According to PBEsol, perovskite BaTiO3 with 1 La for Ba and 1 Ga for Ti in 8 formula units (one quasi-random cell, stress-free, space group R3m, pseudocubic axes a ≤ b ≤ c) (remark: the same calculation in r2SCAN+rVV10 missed its lab check; the cell is polar, so this may be a frozen ferroelectric's response) has a soft-mode frequency (E ∥ a) of 75 1/cm, a soft phonon frequency for polarization along b of 75 1/cm, a soft TO mode frequency for E ∥ c of 75 1/cm, a relative contribution of the soft mode to the lattice dielectric constant along a of 0.15, a fraction of the b-axis ionic permittivity due to the soft mode of 0.15 and a ratio of the soft-mode dielectric strength to the ionic permittivity along c of 0.15.
According to LDA, a (110) superlattice of perovskite SrTiO3 and SrZrO3 (2 and 2 cation planes in turn, stress-free, space group Pc, pseudocubic axes a ≤ b) (remark: the same calculation in r2SCAN+rVV10 missed its lab check; the cell is polar, so this may be a frozen ferroelectric's response; omits the quantum motion that keeps real SrTiO3 non-polar) has a soft-mode frequency (E ∥ a) of 69 1/cm, a soft phonon frequency for polarization along b of 69 1/cm, a soft TO mode frequency for E ∥ c of 151 1/cm, a relative contribution of the soft mode to the lattice dielectric constant along a of 0.15, a fraction of the b-axis ionic permittivity due to the soft mode of 0.15 and a ratio of the soft-mode dielectric strength to the ionic permittivity along c of 0.18.
According to PBEsol, (Zn, Ta) co-doped rutile TiO2 with 1 Zn and 2 Ta on Ti sites in 16 formula units (lowest-energy configuration found, relaxed to zero stress, space group Cm, parent rutile axes with a ≤ b) (remark: the same calculation in r2SCAN+rVV10 missed its lab check; the rutile cell can't hold a distortion that may lower it; functionals disagree on how polar it is; the cell is polar, so this may be a frozen ferroelectric's response; undoped rutile TiO2 comes out much too soft) has a soft-mode frequency (E ∥ a) of 52 1/cm, a soft phonon frequency for polarization along b of 52 1/cm, a soft TO mode frequency for E ∥ c of 104 1/cm, a relative contribution of the soft mode to the lattice dielectric constant along a of 0.19, a fraction of the b-axis ionic permittivity due to the soft mode of 0.19 and a ratio of the soft-mode dielectric strength to the ionic permittivity along c of 0.46.
At the LDA level, C-substituted perovskite SrHfO3 (1 C on Hf sites per 8 formula units) (stress-free cell, P1, pseudocubic setting with a ≤ b ≤ c) (remark: the same calculation in r2SCAN+rVV10 missed its lab check) shows a soft-mode frequency (E ∥ a) of 251 1/cm, a soft phonon frequency for polarization along b of 228 1/cm, a soft TO mode frequency for E ∥ c of 246 1/cm, a relative contribution of the soft mode to the lattice dielectric constant along a of 0.10, a fraction of the b-axis ionic permittivity due to the soft mode of 0.13 and a ratio of the soft-mode dielectric strength to the ionic permittivity along c of 0.07.
At the LDA level, perovskite-phase BaTiO3 with Sr occupying 2 of the Ba sites and Zr occupying 2 of the Ti sites in 8 formula units (single SQS realization, lattice and atoms fully relaxed at zero pressure, Cm, axes apc ≤ bpc ≤ cpc) (remark: the same calculation in r2SCAN+rVV10 missed its lab check; the cell is polar, so this may be a frozen ferroelectric's response; its symmetry isn't settled) shows a soft-mode frequency (E ∥ a) of 122 1/cm, a soft phonon frequency for polarization along b of 122 1/cm, a soft TO mode frequency for E ∥ c of 135 1/cm, a relative contribution of the soft mode to the lattice dielectric constant along a of 0.12, a fraction of the b-axis ionic permittivity due to the soft mode of 0.12 and a ratio of the soft-mode dielectric strength to the ionic permittivity along c of 0.12.